First-principles data

Q: What does r2SCAN give for hexagonal Ba3V2O3S4 [P6_3, no. 173]?
A: The bulk modulus B_0 is 49 GPa.

Task: estimate the r2SCAN result for tetragonal VNi9Zn2 [P4/mmm, no. 123].
Answer: mean atoms-in-molecules (AIM) basin volume for V 8.9 Å³, mean atoms-in-molecules (AIM) basin volume for Ni 11.3 Å³ and mean atoms-in-molecules (AIM) basin volume for Zn 10.5 Å³

Task: estimate the r2SCAN result for orthorhombic La2FeCoGe4 [Amm2, no. 38].
Answer: ΔE_f -0.59 eV/atom

Task: estimate the r²SCAN+U result for SrCr2(P2O7)2 [P-1].
Answer: hole effective mass m_h* at 4° to the [11−1] axis 2.0 m0 and hole effective mass at 12° from the a axis 2.9 m0

Task: estimate the r2SCAN result for monoclinic Ra2CaUO6 [C2/m, no. 12].
Answer: electric field gradient (EFG) V_zz at uranium nuclei -4.15 ×10²¹ V/m² and η_Q(U) 0.83

Task: estimate the r²SCAN+rVV10 result for rhombohedral PtTe [R-3m, no. 166].
Answer: imaginary part of the interband dielectric function at 3 eV 9.6 and imaginary part of the interband dielectric function at 5 eV 7.8

Q: What does r2SCAN give for hexagonal Hf3Cu2In3 [P-62m, no. 189]?
A: The plasma frequency ω_p is 2.61 eV, the rms Fermi velocity ⟨v_F²⟩^(1/2) is 2.91 ×10⁵ m/s, the product of electrical resistivity ρ and carrier mean free path λ is 23.3 ×10⁻¹⁶ Ω m², the smallest principal plasma frequency is 2.43 eV, the largest principal value of ω_p is 2.93 eV and the ρλ along the most favorable axis is 20.7 ×10⁻¹⁶ Ω m².

Task: estimate the r2SCAN result for orthorhombic La2YAu2Zn2Si4 [Immm, no. 71].
Answer: resistivity–mean free path product along the worst axis 27.7 ×10⁻¹⁶ Ω m²

Q: What does r²SCAN+rVV10 give for monoclinic HgOsCl6 [C2/c, no. 15]?
A: The mean Os spin magnetic moment including the spin polarization it induces is 2 Bohr magnetons.

Q: What does r2SCAN give for MnFeNiAl [F-43m]?
A: The spontaneous magnetization is 0.91 T and the DOS spin polarization at E_F is 61 %.

Task: estimate the r2SCAN result for cation-ordered rock-salt Li3NbO4.
Answer: unsigned quadrupole coupling constant (QCC) of Nb 16.3 MHz and highest pure quadrupole resonance frequency of niobium 2.71 MHz

Task: estimate the r2SCAN result for monoclinic Ti4V3 [P2_1/m, no. 11].
Answer: ΔE_f 0.00 eV/atom

Q: What does r2SCAN give for BaAu6Sn4 [P-6]?
A: The density of states at the Fermi level is 0.30 per eV per atom.

Q: What does HSE06 give for tetragonal K2BaNb2O7 [I4/mmm, no. 139]?
A: The calculated smallest valence-to-conduction band separation at the same k-point is 3.23 eV and the calculated band gap with SOC is 2.86 eV.

Q: What does r²SCAN+rVV10 give for triclinic (H3S)(BF4) [P-1, no. 2]?
A: The nearest-neighbour H–S distance is 1.36 Å and the nearest-neighbour B–F distance is 1.39 Å.

Task: estimate the r2SCAN result for cubic Ti2FeCo [Fm-3m, no. 225].
Answer: volume per atom 13.2 Å³ per atom